With SevenNet-l3i5 (machine-learned potential), we obtain for Sr2Mn2OS2F2 (space group I4/mmm) a volume of 17.8 Å³/atom.
Calculations on LaHBrI (space group R3m) with r2SCAN+D3(BJ) yield an energy of formation of -1.85 eV/atom.
Calculations on CaZnIn (space group I4/mmm) with PET-OMat-S (machine-learned potential) yield a volume of 25.9 Å³/atom.
Calculations on RbScTe2 (space group P-3m1) with PET-OMAD-S (machine-learned potential) yield a shear modulus (Hill average) of 18.61 GPa, a Young's modulus (Hill average) of 46.62 GPa, an elastic constant C11 of 53.47 GPa, an elastic constant C12 of 18.30 GPa, an elastic constant C13 of 18.77 GPa and an elastic constant C33 of 65.01 GPa.
With MS-B86bl, we obtain for ScAlPAs (space group R3m) (+0.5% biaxial strain in the (11-20) plane) a volume of 25.2 Å³/atom.
Calculations on CaAuAs (space group P6_3mc) with PBEsol yield a shear modulus (Hill average) of 33.24 GPa, a Young's modulus (Hill average) of 85.08 GPa, an elastic constant C11 of 161.1 GPa, an elastic constant C12 of 87.95 GPa, an elastic constant C13 of 28.41 GPa and an elastic constant C33 of 63.13 GPa.
With EAM (force field), we obtain for CoNiCu4 (space group P2/m) a highest zone-centre vibration of the computed cell of 293.3 cm⁻¹ and an energy of mixing from NiCu2 and CoCu2 in the P-3m1 structure of 0.214 meV/atom.
Calculations on Ga5N3As2 (space group R3m) with HISS yield a volume of 15.1 Å³/atom.